* rock-salt lead(II) telluride, As_{Te}, 1/16 substitution: SevenNet-l3i5 (machine-learned potential) ΔE_sub 0.90 eV
* tetragonal Al5As4Sb in I-4, no. 82, Sn_{Sb}, 1/4 substitution: SevenNet-0 (machine-learned potential) ΔE_sub 0.79 eV
* rock-salt lithium chloride in Fm-3m, no. 225, Se_{Cl}, 1/27 substitution: MACE-MPA-0+D3(BJ) (machine-learned potential) ΔE_sub 3.65 eV
* monoclinic Ti6CN5 in P2/m, no. 10, Cr_{Ti} (site 2 of 4), 1/12 substitution: DFT (r2SCAN) (remark: doubtful: it includes the strain energy of another functional's geometry) ΔE_sub 2.51 eV
* CaCuH3 in Pm-3m, Co substituting for Cu, 1 in 8: MACE-MPA-0 (machine-learned potential) ΔE_sub -1.04 eV
* LaYAl2O6 in R32, Pb substituting for Al, 1 in 8: PET-OMat-S (machine-learned potential) ΔE_sub 8.38 eV
* rhombohedral Ge3Si3N8 in R-3m, no. 166, Ga_{Si} (6-fold site), 1/6 substitution: DFT-PBEsol ΔE_sub 3.49 eV
* HfSe2 in P-3m1, Sb substituting for Se, under -3% of biaxial strain in the (0001) plane, 1 in 18: PBE+D3(BJ) ΔE_sub 2.35 eV
* hexagonal Mg7Li in P-6m2, no. 187, Si_{Mg} (site 1 of 4), 1/28 substitution: PET-OMat-S (machine-learned potential) ΔE_sub 0.36 eV
* orthorhombic Al5Ti3 in Pmmm, no. 47, Pb_{Al} (site 1 of 4), 1/20 substitution: DFT-PBE (remark: doubtful: it includes the strain energy of another functional's geometry) ΔE_sub 1.51 eV
* rhombohedral Si2CGe in R3m, no. 160, N_{C} (site 2 of 2), 1/8 substitution: DFT-PBEsol ΔE_sub -0.19 eV
* Be2MnCo in Fm-3m, Ru substituting for Co, 1 in 8: DFT-PBEsol ΔE_sub 0.35 eV